{"compound": "the gas-phase dissociative ionization e⁻ + ZnMe2(PMe3) → ZnMe(PMe3)⁺ + CH3 + 2 e⁻", "method": "B2GP-PLYP-D3(BJ)//ωB97X-D3(BJ)", "remark": "not checked against measurements", "thermochemical threshold at 0 K [eV]": 7.40}
{"compound": "the gas-phase ion-pair formation e⁻ + Rh(acac)(chd) → Rh(acac)⁻ + chd⁺ + e⁻", "system": "acac: acetylacetonato, chd: 1,3-cyclohexadiene", "method": "PBE0-D3(BJ)//ωB97X-D3(BJ)", "remark": "not checked against measurements; the double hybrid and the other functionals disagree; a ground state's spin is unsure", "thermochemical threshold at 0 K [eV]": 10.36}
{"compound": "gas-phase dissociative ionization e⁻ + WO(OMe)2 → W(OMe)2⁺ + O + 2 e⁻", "method": "r2SCAN-D4//ωB97X-D3(BJ)", "remark": "not checked against measurements", "thermochemical threshold at 0 K [eV]": 13.93}
{"compound": "gas-phase dissociative electron attachment e⁻ + SbMe2(SMe) → SbMe2 + SMe⁻", "method": "PBE0-D3(BJ)//ωB97X-D3(BJ)", "remark": "not checked against measurements", "thermochemical threshold at 0 K [eV]": 0.83}
{"compound": "gas-phase ion-pair formation e⁻ + MoO2Cl2(SMe2) → MoO2Cl2⁻ + Me2S⁺ + e⁻", "method": "PBE0-D3(BJ)//ωB97X-D3(BJ)", "remark": "not checked against measurements", "thermochemical threshold at 0 K [eV]": 6.46}
{"compound": "IrCl₂⁺ + NH₂ + 2e⁻ channel in electron ionization of gas-phase IrCl₂(NH₂)", "method": "B2GP-PLYP-D3(BJ)//ωB97X-D3(BJ)", "remark": "not checked against measurements", "thermochemical threshold at 0 K [eV]": 12.74}
{"compound": "I⁻ + S channel in DEA to gaseous SI", "method": "CCSD(T)//ωB97X-D3(BJ)", "remark": "not checked against measurements", "thermochemical threshold at 0 K [eV]": -0.84}
{"compound": "the gas-phase dissociative ionization e⁻ + SeH(OMe) → Se(OMe)⁺ + H + 2 e⁻", "method": "B2GP-PLYP-D3(BJ)//ωB97X-D3(BJ)", "remark": "not checked against measurements", "thermochemical threshold at 0 K [eV]": 11.50}